| compound | symmetry | system | method | remark | E_vac − E_VBM [eV] |
|---|---|---|---|---|---|
| NbRuO₄ | P4̄2₁m | (100)-oriented surface, film 9.6 angstroms in thickness | HSE | - | 6.8 |
| Lu2S2Te | Immm | (010) surface, 10.4 Å film | LDA | - | 5.8 |
| LuLiTe₂ | R3̄m | (112̄0)-oriented surface, film 14.7 angstroms in thickness | LDA | - | 5.0 |
| ordered ZnSn₀.₅Ge₀.₅As₂ | I4̄ | (100)-oriented surface, film 8.6 angstroms in thickness | HSEsol | - | 5.3 |
| Tl2HSBr | P21/m | (100) surface, 12.0 Å film | N12 | - | 4.8 |
| GeSi₂O₆ | C2/c | (001)-oriented surface, film 9.0 angstroms in thickness | r²SCAN | - | 8.6 |
| ordered AlP₀.₈Sb₀.₂ | Cm | (010)-oriented surface, film 5.9 angstroms in thickness | HSE12s | - | 5.9 |
| MgSrSe₂ | R3̄m | (112̄0)-oriented surface, film 10.3 angstroms in thickness | PBEsol+D3 | - | 4.0 |
| CaPb4S5 | Immm | (100) surface, 8.3 Å film | LAK | - | 4.7 |
| La₂GeI₂ | R3̄m | 2D sheet, number of layers: 2 | r2SCAN+D3(BJ)-ATM | - | 5.1 |
| Na₂HOBr | P2₁/m | (010)-oriented surface, film 5.6 angstroms in thickness | HLE16 | - | 6.2 |
| RhAsTe | - | (001) film, about 12 Å thick, with Bi for the outermost As | HISS | - | 4.9 |
| Sn2Zr3Se8 | C2/m | (110) surface, 13.3 Å film | r²SCAN | - | 5.4 |
| InHgCuTe₃ | Cm | (010)-oriented surface, film 8.9 angstroms in thickness | HSE | - | 5.3 |
| ordered Cd₀.₅Hg₀.₅Te | P3m1 | (112̄0)-oriented surface, film 6.9 angstroms in thickness | GGA-PBEsol | - | 5.3 |
| SnPb₂SeTe₂ | P3m1 | (112̄0)-oriented surface, film 4.4 angstroms in thickness | MS0 | - | 4.8 |
| ordered AlP₀.₅As₀.₅ | P6̄m2 | (112̄0)-oriented surface, film 9.1 angstroms in thickness | LDA | - | 5.3 |
| PtSSe | Cm | 2D sheet, number of layers: 2 | r2SCAN+D3(BJ) | doubtful | 5.4 |
| TiLaNaO₄ | P4/nmm | (100)-oriented surface, film 9.4 angstroms in thickness | r²SCAN | - | 5.0 |
| CaNaP | F4̄3m | (110)-oriented surface, film 9.5 angstroms in thickness | HSE | - | 4.2 |
| NiCu₂O₃ | Pmmn | (100)-oriented surface, film 5.9 angstroms in thickness | HSE | not the ground state; doubtful | 5.0 |
| MgCdS2 | - | (010) film, about 13 Å thick, with Zn for the outermost Mg | GGA-PBEsol | - | 5.4 |
| alumina (Al₂O₃) | C2/c | (110)-oriented surface, film 9.3 angstroms in thickness | LAK | - | 8.1 |
| HfZr3S8 | - | sheet | N12 | - | 6.3 |
| AgTbTe₂ | P4̄2₁m | (001)-oriented surface, film 9.4 angstroms in thickness | GGA-PBEsol | not the ground state | 5.0 |
| Bi₂Ti₂Sr₂OF₂ | I4/mmm | (100)-oriented surface, film 4.1 angstroms in thickness | BEEF-vdW | - | 3.7 |
| Pt₂VSSe₅ | - | 2D sheet | HISS | doubtful | 6.2 |
| InAlBP3 | Pmn21 | (100) surface, 11.1 Å film | GGA-PBEsol | - | 5.3 |
| ordered In₀.₂₅Ga₀.₇₅Se₀.₇₅S₀.₂₅ | Pm | 2D sheet, number of layers: 2 | LDA | - | 5.6 |
| CdPb₂STe₂ | P3̄m1 | (112̄0)-oriented surface, film 4.3 angstroms in thickness | r²SCAN | - | 5.2 |
| MgBaPF | P4/nmm | (101)-oriented surface, film 7.8 angstroms in thickness | r2SCAN+D4+SOC | - | 4.5 |
| BiHgRbBr₆ | P312 | (112̄0)-oriented surface, film 14.6 angstroms in thickness | r²SCAN | - | 7.1 |